Simulation summary

[r²SCAN + T-matrix and Boltzmann transport] wurtzite GaN (space group P63mc), W on Ga's site, charge +1, 2 unpaired electrons, no free-carrier scattering, 1e20 defects/cm³, averaged over directions (remark: this method missed its lab check on dopants that give free carriers; the defect's scattering is probably a little low; leaves out scattering by the defect's spin or reorientation): lattice thermal conductivity at 300 K with a boundary scattering length of 20 nm = 16.4 W/m·K, lattice thermal conductivity at 300 K with a boundary scattering length of 100 nm = 34.3 W/m·K, lattice thermal conductivity at 300 K with a boundary scattering length of 1000 nm = 57.2 W/m·K
[r²SCAN + T-matrix and Boltzmann transport] 4H-SiC (space group P63mc), Li on C's site, 4H polytype, quasi-cubic (k) C site, charge +1, Li relaxed off the site, like an interstitial beside a vacancy, no free-carrier scattering, averaged over directions (remark: this method missed its lab check on dopants that give free carriers; the defect's scattering is probably a little low; rough, as it's largely extrapolated to long waves): kL (300 K, defect conc. 1e21 cm⁻³) = 50.9 W/m·K
[r²SCAN + T-matrix and Boltzmann transport] zinc blende gallium(III) arsenide, substitutional tantalum on the gallium site (TaGa), [defect] = 1×10²⁰ cm⁻³, q = +2, ignoring scattering from mobile carriers (remark: this method missed its lab check on dopants that give free carriers; the defect's scattering is probably a little low): lattice thermal conductivity at 300 K with defect scattering from force-constant changes only = 25.6 W/m·K
[HSE06 (partly with r²SCAN force constants) + T-matrix and Boltzmann transport] ZnInGaO4 (space group R3m), Sr on Zn's site, ordered model, neutral, 1e20 defects/cm³ (remark: the same calculation in r2SCAN missed its lab check; the real, disordered material conducts heat much less well): phonon thermal conductivity normal to the c-axis at 300 K = 19.0 W/m·K, κL ∥ c at 300 K = 12.4 W/m·K
[PBEsol (partly with r²SCAN force constants) + T-matrix and Boltzmann transport] beta-silicon nitride, substitutional iridium on the silicon site (IrSi), defect charge +1, conc. 1E20 cm-3, w/o free-carrier scattering, directional avg. (remark: the same calculation in r2SCAN missed its lab check on dopants that give free carriers; this method makes the pure crystal's conductivity far too high): lattice thermal conductivity κL at 300 K in the mass-only approximation for defect scattering = 57.5 W/m·K
[HSE06 (partly with r²SCAN force constants) + T-matrix and Boltzmann transport] cubic indium sesquioxide, interstitial nickel atom (Ni_i), charge state +4, free-carrier scattering neglected (remark: the same calculation in r2SCAN missed its lab check on dopants that give free carriers; the defect's scattering is probably a little low): lattice contribution to the thermal conductivity at 300 K with 1 × 10¹⁷ defects per cm³ = 12.7 W/m·K, lattice component of the thermal conductivity at 300 K with 1 × 10¹⁸ defects per cm³ = 12.6 W/m·K, κ_lat(300 K) at a defect concentration of 1×10¹⁹ cm⁻³ = 11.6 W/m·K, phonon thermal conductivity at 300 K and a defect density of 1 × 10²⁰ cm⁻³ = 7.75 W/m·K
[PBEsol (partly with r²SCAN force constants) + T-matrix and Boltzmann transport] wurtzite aluminum nitride (space group P63mc, hexagonal), substitutional tantalum on the aluminum site (TaAl), q = +1, S = 1/2, n_def = 1 × 10²⁰ cm⁻³, no scattering by free electrons or holes (remark: the same calculation in r2SCAN missed its lab check on dopants that give free carriers; the defect's scattering is probably a little low; leaves out scattering by the defect's spin or reorientation; from a small supercell, whose images affect the defect strongly; the force constants are rough; sensitive to a small gap between the defect's levels): phonon thermal conductivity normal to the c-axis at 300 K = 92.6 W/m·K, κL ∥ c at 300 K = 98.5 W/m·K
[HSE06 (partly with r²SCAN force constants) + T-matrix and Boltzmann transport] alpha-Ga2O3 (space group R-3c), P on O's site, charge +5, P relaxed off the site, like an interstitial beside a vacancy, no free-carrier scattering, averaged over directions (remark: the same calculation in r2SCAN missed its lab check on dopants that give free carriers; the defect's scattering is probably a little low): lattice contribution to the thermal conductivity at 300 K with 1 × 10¹⁷ defects per cm³ = 14.7 W/m·K, lattice component of the thermal conductivity at 300 K with 1 × 10¹⁸ defects per cm³ = 14.6 W/m·K, κ_lat(300 K) at a defect concentration of 1×10¹⁹ cm⁻³ = 13.5 W/m·K, phonon thermal conductivity at 300 K and a defect density of 1 × 10²⁰ cm⁻³ = 9.21 W/m·K, kL (300 K, defect conc. 1e21 cm⁻³) = 4.20 W/m·K